DFT results

harmonic transition-state theory on rev-vdW-DF2 run on reaction CNH(a) → CN(a) + H(a) on Al-terminated γ-TiAl(110) (remark: this method missed its lab check on barriers) finished: log10 of the rate constant of the forward reaction in s⁻¹ at 200 °C = 4.6, log10 of the rate constant of the forward reaction in s⁻¹ at 300 °C = 6.1, log10 of the rate constant of the forward reaction in s⁻¹ at 400 °C = 7.2, log10 of the reverse rate coefficient in s⁻¹ per surface site at 300 °C, for unit coverages of the reacting species = 1.4
RPBE//rev-vdW-DF2 run on the reaction MoH2(EtCp)2* + O* → MoH2(cyclo[C(CH2CH2)CHCHCHCH])(EtCp)* + OH* on Mo(110) (remark: this method puts whole depositions too far uphill) finished: reaction energy relative to isolated adsorbed species, without coadsorbate interactions = 0.95 eV
DFT-r2SCAN run on amorphous In-Zn oxide (In:Zn = 1:3), Zn atom (bonded to 4 O; 3.22 Å from the defect) at an O vacancy (charge 0; the missing O was bonded to 1 In and 3 Zn; nearest metals Zn at 1.7 Å, In at 1.9 Å, Zn at 2.1 Å, Zn at 2.4 Å and Zn at 3.2 Å) (remark: such values missed their lab check; a learned potential made the glass; it may ionize in a larger cell) finished: ⁶⁷Zn C_Q = -20.9 MHz, quadrupolar asymmetry parameter ηQ = 0.88
DFT-r2SCAN run on Σ41 (910)[001] symmetric tilt grain boundary in bcc Ta (remark: not checked against measurements) finished: energy per unit area to cleave the defect-free crystal along the boundary planes = 5.50 J/m2